{"compound": "a-Ga-Zn-O (cation ratio Ga:Zn = 5:1)", "system": "O vacancy holding one H (charge +1)", "method": "r²SCAN", "remark": "not checked against measurements; a learned potential made the glass; with the core hole its sign may differ; some sites include a lasting rearrangement of the glass", "initial-state O 1s ΔBE scatter (1σ) among 24 sites, each averaged over O within 4 Å of the defect, relative to the same atoms without the defect [eV]": 0.09}
{"compound": "a-In-Ga-O (cation ratio In:Ga = 1:1)", "system": "In atom (neighbours O at 2.01, 2.12, 2.13, 2.23 and 2.27 Å; nearest metal Ga at 3.37 Å; 2.29 Å from the defect) at an O vacancy (charge +2; the missing O was bonded to 3 In and 1 Ga; nearest metals In at 2.1 Å, Ga at 2.2 Å, In at 2.3 Å, In at 2.6 Å and Ga at 3.4 Å)", "method": "LAK on r²SCAN geometries", "remark": "such values missed their lab check, which had only other elements; a learned potential made the glass; the sign means little, as η is near 1", "indium-115 quadrupolar coupling C_Q [MHz]": -274, "asymmetry parameter η of the electric field gradient tensor": 0.95}